[RPBE on rescaled r2SCAN geometries] IrSi (Pnma), P trapped at a vacancy of Ir (remark: not checked against measurements; the lowest interstitial has a host atom off its site, which may take a high barrier to reach; in the undisturbed crystal it would dissolve less, bind to vacancies more strongly and perhaps move faster): log10 of the vacancy-to-host-atom ratio at which half of the phosphorus is trapped at 100 °C = -24.1, log10 of the vacancy-to-host-atom ratio at which half of the phosphorus is trapped at 400 °C = -13.2, log10 of the vacancy-to-host-atom ratio at which half of the phosphorus is trapped at 800 °C = -8.2
[LAK ΔSCF on r2SCAN geometries] In2O3 (amorphous), metal atom (of those within 4 Å) whose 1s level changes most at an O vacancy (charge +2) (remark: not checked against measurements; a learned potential made the glass; without the cell's charged background, about 0.2 eV higher per unit of positive charge; some sites aren't minima in HSE06; some sites include a lasting rearrangement of the glass): In 3d core-level shift (CLS) averaged over 29 In sites and referenced to the mean In binding energy in the defect-free film = 0.36 eV, ΔEB(In 3d) relative to the In average in the defect-free film (minimum of 29 In sites) = -0.19 eV, In 3d core-level binding energy shift relative to the In average in the defect-free film (maximum over 29 sites where the atom is In) = 0.85 eV, average In 3d chemical shift for indium bonded to 4 O (6 sites, relative to the mean indium binding energy in the defect-free film) = 0.42 eV, average In 3d chemical shift for indium bonded to 5 O (21 sites, relative to the mean indium binding energy in the defect-free film) = 0.33 eV
[hybrid DFT (HSE06)] monoclinic zirconium oxide, complex formed by substitutional germanium on the zirconium site and an oxygen interstitial, charge +1, spin 1/2, about C1 symmetry, nucleus: Zr with 8 O at 2.07 to 2.83 Å, 2.21 Å from the atom with the most spin (remark: the isotropic part is numerically unsure by about 3 MHz; the isotropic part lacks core polarization): ⁹¹Zr principal hyperfine coupling constant of smallest magnitude = 0.52 MHz, zirconium-91 principal hyperfine coupling (intermediate in magnitude) = 0.79 MHz, zirconium-91 principal hyperfine coupling (largest in magnitude) = -3.24 MHz
[DFT (r2SCAN)] amorphous In-Zn mixed oxide with a molar In-to-Zn ratio of 1:2, O atom (bonded to 1 In and 3 Zn; 3.70 Å from the defect) at interstitial H (charge +1; as a hydroxyl; nearest metals Zn at 2.2 Å, In at 2.5 Å, In at 2.7 Å, Zn at 2.8 Å and Zn at 2.9 Å) (remark: not checked against measurements; a learned potential made the glass; without the cell's charged background, about 0.2 eV higher per unit of positive charge; with the core hole its sign may differ): O 1s binding energy shift in the initial-state approximation, relative to the O mean in the pristine film = 0.06 eV, O 1s binding energy shift without final-state effects, relative to the same atom in the absence of the defect = -0.04 eV
[DFT (r2SCAN)] Ta at the Σ13 (431)[-111] symmetric tilt grain boundary in fcc Cu, one solute atom per 0.98 nm² (remark: not checked against measurements): surface segregation energy from a substitutional site in bulk Cu, solute left at its as-cleaved site (negative if bound) = 0.33 eV
[LAK on r2SCAN geometries] In-Ga-Zn oxide (amorphous, 1:4:1 metal atomic ratio), Ga atom (bonded to 4 O at 1.82 to 1.90 Å) (the higher in coupling of 2 such), quenched structure 7, no defects (remark: such values missed their lab check; a learned potential made the glass): C_Q(⁷¹Ga) = 12.2 MHz
[r2SCAN with semicore states] amorphous In-Ga mixed oxide with a molar In-to-Ga ratio of 1:1, Ga atom (bonded to 4 O at 1.80 to 1.94 Å), quenched structure 5, no defects (remark: such values missed their lab check; a learned potential made the glass): C_Q(⁷¹Ga) = -30.4 MHz
[hybrid DFT (HSE06)] monoclinic HfO2 (P21/c), Sn on Hf's site next to Ti on Hf's site, charge -1, spin 1/2, about C1 symmetry, nucleus: O with 1 Ti at 2.02 Å and 2 Hf at 2.03 to 2.09 Å, 2.02 Å from the atom with the most spin: local p-channel spin population (PAW-sphere projection) = -0.003 electrons
[PBEsol ΔSCF on HSE06 geometries] amorphous-Al2O3/β-Ga2O3(-201) stack, Ga atom (bonded to 5 O at 1.83 to 2.17 Å; 3.6 Å from the defect's centre; 0.2 Å into the β-Ga2O3 from the interface) at interstitial H (charge +1; 0.5 Å into the amorphous Al2O3 from the interface) in a stack (remark: atoms' shifts narrowly missed their lab check; one small model of the interface; the glass has partly ordered): Ga 2p BE shift vs. the same atom without the defect = 0.30 eV, initial-state part of the defect-induced Ga 2p BE shift (same atom, with vs. without the defect) = 0.31 eV, Ga 2p chemical shift due to final-state effects, relative to the same atom in the defect-free system = -0.01 eV
[TASK on r2SCAN+rVV10 geometries] Ta-substituted 2H-MoS2 (P63/mmc, 3.12% of Mo replaced, N_Ta = 5.8×10²⁰ cm⁻³), bulk layered compound, periodic impurities in the neutral charge state, lattice vectors from r2SCAN+rVV10 before doping, SOC off (remark: the same calculation in HSE06 missed its lab check): optical effective mass of the undoped host with the same number of holes in a jellium background = 0.813 m₀, ħω_p (unscreened, undoped host with jellium background, equal hole density) = 0.989 eV
[PBEsol ΔSCF on HSE06 geometries] SiO2/Si0.75Ge0.25(001) stack with the Si0.75Ge0.25 coherently strained to silicon, Ge atom (bonded to 3 Si at 2.39 to 2.47 Å; 2.1 Å from the defect's centre; 7.4 Å into the Si0.75Ge0.25 from the interface) at a Ge vacancy (charge -1; spin moment 1 μB; 6.3 Å into the Si0.75Ge0.25 from the interface) in a stack (remark: atoms' shifts narrowly missed their lab check; one small model of the interface; the alloy is an ordered stand-in; the mean of any spin-split line): Ge 2p core-level shift relative to the mean binding energy inside defect-free Si0.75Ge0.25 = -0.75 eV
[r2SCAN + one-dimensional multiphonon theory with HSE06 coupling] wurtzite gallium(III) nitride, complex formed by substitutional boron on the gallium site and the nitrogen vacancy, spin-polarized, total moment 1 μB at charge state +2 and 0 μB at charge state +1, not the lowest-energy structure but a metastable one at charge state +1 (remark: one charge is never the lowest (negative U); other routes probably dominate; such values missed their lab check badly, and real capture can be far faster): direct multiphonon-emission cross section for conduction-band electron capture at 300 K, q = +2 = 1.3e-17 cm²
[hybrid DFT (HSE06)] 4H-SiC (P63mc), B on Si's site next to S on C's site, 4H polytype, charge 0, spin 1/2, on the hexagonal site of C and the hexagonal site of Si, about Cs symmetry, nucleus: B with 3 C at 1.69 Å and 1 S at 2.09 Å, part of the defect, 3.61 Å from the atom with the most spin (remark: the cell is far too small for this state; sensitive to the k-mesh; in a test radical the isotropic part was over 25% off the all-electron value): boron-11 hyperfine tensor eigenvalue closest to zero = -0.01 MHz, intermediate-magnitude principal value of A(¹¹B) = 0.05 MHz, ¹¹B hyperfine tensor eigenvalue of largest magnitude = 0.42 MHz, core-polarization correction to the ¹¹B Fermi-contact hyperfine coupling = -0.07 MHz
[r2SCAN+rVV10] polar Pca2₁ Hf0.5Zr0.5O2 containing Ba on 3.12% of cation sites together with compensating O-site vacancies on 1.56% of O sites, uniform switching through the tetragonal structure, (111) film, ε_biax = 0%, one quasirandom Zr16Hf15BaO63 cell: cell volume per cation at the saddle point = 33.88 Å3, calculated band gap (at the transition state) = 4.23 eV
[harmonic transition-state theory on RPBE//rev-vdW-DF2] reaction Co(acac)2* → Co(CH3C(O)CHC(CH2)O)(acac)* + H* on Si-terminated CoSi2(111) precovered with 16.1 Si per nm², 1.49 nm² cell, acac: acetylacetonate (remark: may be too fast, as any rise to the separated fragments isn't counted; the reactant is unbound in this method, so this means little): 200 °C forward rate constant, log10(k/s⁻¹) = 2.4, 300 °C forward rate constant, log10(k/s⁻¹) = 4.1, 400 °C forward rate constant, log10(k/s⁻¹) = 5.3
[DFT (r2SCAN)] amorphous Ga-Zn mixed oxide with a molar Ga-to-Zn ratio of 2:1, O atom (bonded to 2 Ga and 1 Zn; 3.11 Å from the defect) at interstitial H (charge -1; as a hydroxyl; nearest metals Ga at 2.5 Å, Zn at 2.6 Å, Ga at 2.7 Å, Zn at 2.7 Å and Zn at 2.9 Å) (remark: such values missed their lab check; a learned potential made the glass; metals trap two of the electrons; includes a lasting rearrangement of the glass): ¹⁷O quadrupole coupling C_Q (eQV_zz/h) = 5.11 MHz, ηQ = 0.09
[r2SCAN+rVV10] (2×1) Ge(100) with I on every dimer atom, one each, etch step (*Ge)2(*GeI)GeI + I(g) → (*Ge)2GeI2 + *GeI• (I• breaking the Ge-Ge dimer bond), 1.28 nm² supercell (remark: its electronic state is in doubt; without the halogen atom's spin-orbit coupling): ZPE(TS) − ZPE(separated reactants) = -0.01 eV
[BEEF-vdW on rev-vdW-DF2 geometries] bare AlN(10-10), ordered monolayer of the carboxylic acid C12H24O3 (R-COOH → RCOO* + H*, R = 11-hydroxyundecyl, H* on a surface anion), 4.32 molecules per nm², 2 per cell (remark: this kind of calculation missed its lab check; such changes were mostly too negative): vacuum level shift ΔE_vac on coating, excluding band bending = -0.34 eV
[DFT-PBEsol] antipolar orthorhombic (Pbca) HfO2 co-doped with 3.12 cat.% Sr and 6.25 cat.% Ta, σ = 0, single SQS configuration, Hf29Ta2SrO64 (remark: not checked against measurements): short lattice constant of the pseudocubic cell = 5.000 Å, intermediate edge length of the pseudocubic cell = 5.057 Å, maximum pseudocubic lattice parameter = 5.224 Å
[r2SCAN+rVV10] wurtzite ZnS with Cd on 50% of the cation sites, stress-free, one quasi-random Zn24Cd24S48 cell: ECN(Zn) = 4.0, average length of bonds to Zn = 2.344 Å, ECN(Cd) = 4.0, average length of bonds to Cd = 2.519 Å, ECN(S) = 3.9, average length of bonds to S = 2.415 Å
[HISS] O vacancy in the near-interface region of amorphous SiO2 on a single MoS2 layer, 5.1 Å deep in the a-SiO2 layer measured from interface 1, bonded to 2 Si (remark: one site in one model; one charge is only metastable; the same calculation in HSE06 missed its lab check): (+1/0) charge transition level above the VBM of monolayer MoS2 = -0.39 eV
[LAK on r2SCAN geometries] amorphous In-Ga oxide (In:Ga = 1:2), O atom (bonded to 2 In and 2 Ga; 3.88 Å from the defect) at interstitial H (charge -1; as a hydroxyl; nearest metals Ga at 2.5 Å, In at 2.7 Å, Ga at 3.1 Å, In at 3.2 Å and Ga at 3.2 Å) (remark: such values missed their lab check; a learned potential made the glass; the structure isn't a minimum in HSE06; metals trap two of the electrons, and in HSE06 such forms are almost never as stable as charge +1; includes a lasting rearrangement of the glass): ¹⁷O quadrupole coupling C_Q (eQV_zz/h) = -1.96 MHz
[HSE06 on r2SCAN geometries] interstitial Li in amorphous HfAl2O5, net charge +1, mean of the cells (remark: not checked against measurements; a learned potential made the glass): Em (10 Å, from lowest-energy site) = 1.87 eV
[DFT (r2SCAN)] zinc-blende InP (F-43m), P on In's site next to P on In's site, charge -2, C1 symmetry, atom: one of the defect's two P, with 3 P as neighbours (remark: further local modes may be missing): largest principal self-force constant with all other atoms frozen = 16.7 eV/Å², second-largest eigenvalue of the single-atom Hessian (all other atoms frozen) = 14.9 eV/Å², on-site IFC (softest axis, other atoms fixed) = 7.34 eV/Å²
[B3LYP-D4/C-PCM] third transition state in the aqueous cleavage of the In-O bond of In(OH)2(H2O)-OIn(OH)2(H2O) (a cluster model of In2O3) by NH2OH (by its O), 3 further explicit waters, etchant at 1 mol/L, a path on which the metal first binds the new group; at this point: In-O breaks: magnitude of the imaginary vibrational frequency = 94 cm^-1
[hybrid DFT (HSE06)] α-quartz SiO2 (P3221), Sn on Si's site next to interstitial Na, in its lowest form at each charge (remark: not checked against measurements): charge-state transition level (0/+1) referenced to the VBM = 4.81 eV
[PBE0-D3(BJ)/SMD//B3LYP-D4] reaction of H3PO4 with Si(OSiH3)(OH)2–OSiH3 (model compound for SiO2) that cleaves the Si–O linkage in aqueous solution, +1 explicit H2O, [etchant] = 1 M, associative route (remark: this method missed its lab check): reactant-complex free energy at 25 °C, referenced to the free reactants = 9.9 kJ/mol, Gibbs free energy change at 25 °C from the separated reactants to transition state 1 (Si-O bond-forming step) = 47.5 kJ/mol, free-energy difference at 25 °C (first intermediate, an adduct, minus separated reactants) = 39.6 kJ/mol, ΔG of TS2 vs. separated reactants (H transfer, 25 °C) = 76.0 kJ/mol, G(INT2, adduct) − G(separated reactants) at 25 °C = 61.4 kJ/mol, free energy of the third transition state (Si-O bond breaking) with respect to the isolated reactants at 25 °C = 63.2 kJ/mol
[binary-encounter-Bethe (BEB) theory on G0W0 levels//ωB97X-D3(BJ)] gaseous c-C2H4O, name: ethylene oxide (remark: not checked against measurements): electron energy at the peak of the ionisation cross section = 83 eV
[r2SCAN+rVV10] a rearranged form of fluorinated hexagonal La2O3(0001), with F, after replacing 5.0 O per nm² by 2 F each, 1.20 nm² cell: VBM of the upper half of the slab vs. vacuum = -7.05 eV, lowest unoccupied eigenvalue of the upper half of the slab, aligned to the vacuum level = -1.72 eV
[PBEsol on r2SCAN geometries] Rh substituted at the W position in non-crystalline W2N, averaged over the different sites (remark: not checked against measurements; a learned potential made the glass; sites were chosen for an easy hop of the host's atom): binding energy of the solute–V_W pair at neighbouring sites (positive = bound) = 0.01 eV
[r2SCAN+rVV10] LaF3 (0001) surface, ligand transfer F* + B(CH3)3 → CH3* + BF(CH3)2, which hands CH3 to a top La atom (originally bonded to 9 F), 1.33 nm² supercell (remark: the saddle covers only a later part of the step): zero-point correction to the activation barrier from the adsorbed state = -0.07 eV, ZPE(TS) − ZPE(separated reactants) = 0.03 eV
[ωB97M-V//r2SCAN+rVV10] ZnF2 (110) surface, ligand transfer F* + AlCl2(CH3) → Cl* + AlFCl(CH3), which hands Cl to a top Zn atom (originally bonded to 5 F), 1.65 nm² supercell (remark: r2SCAN+rVV10 missed its lab check on barriers; no saddle was found): activation energy from the adsorbed state = 2.16 eV